DFT results

formula; system; functional; remark; lower limit of log10 of the uptake rate on Co(0001) over that on SiO2 (250 °C); lower limit of log10 of the uptake rate on Co(0001) over that on SiO2 (350 °C); upper limit of log10 of the uptake rate on Co(0001) over that on SiO2 (250 °C); upper limit of log10 of the uptake rate on Co(0001) over that on SiO2 (350 °C)
clean Co(0001) vs. amorphous SiO2 with 4.1 OH/nm²; "initial uptake of tricarbonyl(trimethylenemethane)ruthenium after the inhibitor aniline (100 Pa; a layer with a one-molecule gap in each cell wherever it stays), at 10 Pa precursor"; transition-state theory on optB88-vdW//r2SCAN+rVV10 (no better than guessing on published processes); "r2SCAN+rVV10 missed its lab check on sticking probabilities; first steps on ideal surfaces, not a film's selectivity; one patch of a glass that a learned potential made; the limits are for a further step that takes 1 s or no time; the reference surface relaxed to a lower form; the slab has a lower form; this approach missed its lab check on selectivity; uptake on Co(0001) is rough"; 4.7; 4.8; 6.9; 8.7